{"compound": "polar orthorhombic (Pca21) ZrO2 with La on 6.25% of the cation sites and Cl on 3.12% of the anion sites", "system": "zero stress, single Zr30La2O62Cl2 SQS, single domain, axis 1 ∥ long axis, axis 3 ∥ P (fluorite reference)", "method": "LDA", "remark": "not checked against measurements", "piezoelectric constant d33 [pm/V]": -5.0, "piezoelectric constant d31 [pm/V]": -0.9, "piezoelectric constant d32 [pm/V]": -3.1, "piezoelectric constant d15 [pm/V]": -2.1, "piezoelectric constant d24 [pm/V]": 8.5, "piezoelectric constant d33,f of a clamped film (along c) [pm/V]": -6.44}
{"compound": "polar orthorhombic (Pca21) Hf0.25Zr0.75O2 with Sr on 6.25% of the cation sites and compensating vacancies on 3.12% of the O sites", "system": "zero stress, single Zr23Hf7Sr2O62 SQS, single domain, axis 1 ∥ long axis, axis 3 ∥ P (fluorite reference)", "method": "LDA", "remark": "not checked against measurements", "piezoelectric constant d33 [pm/V]": -3.7, "piezoelectric constant d31 [pm/V]": 0.9, "piezoelectric constant d32 [pm/V]": -4.5, "piezoelectric constant d15 [pm/V]": -1.9, "piezoelectric constant d24 [pm/V]": 7.2, "piezoelectric constant d33,f of a clamped film (along c) [pm/V]": -4.88}
{"compound": "wurtzite ZnS containing 41.7 at.% cadmium relative to total cations", "system": "zero stress, one Zn28Cd20S48 special quasirandom structure (SQS), single-domain", "method": "LDA", "remark": "not checked against measurements", "piezoelectric constant d33 [pm/V]": 4.3, "piezoelectric constant d31 [pm/V]": -2.5, "piezoelectric constant d15 [pm/V]": -6.6, "piezoelectric constant d33,f of a clamped film (along c) [pm/V]": 2.37}
{"compound": "polar o-Hf0.5Zr0.5O2 co-doped on the cation sublattice with Sr (3.12%) and Ta (6.25%)", "system": "zero stress, single Zr15Hf14Ta2SrO64 SQS, single domain, axis 1 ∥ long axis, axis 3 ∥ P (fluorite reference)", "method": "r2SCAN+rVV10", "remark": "not checked against measurements", "piezoelectric constant d33 [pm/V]": -2.4, "piezoelectric constant d31 [pm/V]": -3.0, "piezoelectric constant d32 [pm/V]": -2.3, "piezoelectric constant d15 [pm/V]": -2.4, "piezoelectric constant d24 [pm/V]": 8.4, "piezoelectric constant d33,f of a clamped film (along c) [pm/V]": -4.08}